Simulation summary

Dy4Te3S4 (C2/m) by HSE06 (remark: 4f levels left out) -> computed minimum direct band gap 2.12 eV, computed Eg^SOC 2.04 eV
BaP3 (barium phosphide) (C2/m) by G0W0 with spin-orbit coupling -> computed Eg 1.38 eV
Zr4C3N (R-3m), (01-18) surface by RPBE -> DFT-RPBE CO adsorption energy -1.25 eV
CaIr2GaGe (calcium iridium gallium germanide) (P4/nmm) by r2SCAN -> formation energy per atom -0.73 eV/atom
Y2CS (R-3m) by QSGW -> lowest direct quasiparticle bandgap at the QSGW level 0.92 eV
Sc5SbTe4 (I4/m) by HSE06 -> computed Eg 0.00 eV
NaLiSe (Pnma) by r²SCAN+rVV10 -> formation energy per atom -1.36 eV/atom
NbOsSi (niobium osmium silicide) (Pnma), (100) surface plane by r2SCAN -> E_surf 2.59 J/m2
NbFeGe (niobium iron germanide) (P-62m) by r2SCAN -> mass per unit volume 8.36 g/cc, energy relative to competing phases 19 meV atom⁻¹, cohesive energy per atom 5.34 eV/atom, density of states at the Fermi energy 0.52 per eV per atom
Cd4ZnTe5 (cadmium zinc telluride) (I-4), neutral vacant Te site (VTe), under tellurium-rich conditions by r²SCAN+rVV10 -> formation energy 2.68 eV
Ba4CaZr5O15 (P4/mmm) by r2SCAN -> mass per unit volume 5.82 g/cc, energy relative to competing phases 40 meV atom⁻¹, cohesive energy per atom 6.81 eV/atom
GeSiS4 (P2_1/c) by r²SCAN, averaged at 300 K, over all directions -> mean hole effective mass mh* 2.76 m_0